VASP (PBEsol with hybrid band edges) gives cadmium-doped AlN with a dopant concentration of 10^18 cm⁻³, grown at 1400 °C and anion share 1 an acceptor depth of 1.58 eV.